DFT results

According to HSE06, ordered Sn$_{0.5}$Ge$_{0.5}$(001) surface (Pmma) (12.3 Å film, hydrogen-capped) has a calculated E$_{g}$^dir of 0.569 eV. At the rev-vdW-DF2 level, a neutral Ti vacancy (13-fold site) in Ti5Mo (P-1) (36-atom cell, Mo-rich) (remark: doubtful: it includes the strain energy of another functional's geometry) shows a formation energy E$_{f}$ of 2.5 eV. At the r2SCAN level, a neutral Te-on-Se antisite (site 1 of 3) in Pb3CdSe3Te (R3m) (32-atom cell) shows a mean radial shift ⟨Δr⟩ of the defect's first neighbours (negative if inward) of 0.089 Å and a maximum host-atom displacement of 0.103 Å. According to r2SCAN, an Al$_{\mathrm{Zn}}$ center (site 3 of 4) in Zn$_{2}$MgO$_{3}$ (Amm2) (1 in 8) (remark: doubtful: it includes the strain energy of another functional's geometry) has a ΔE$_{sub}$ of -2.1 eV.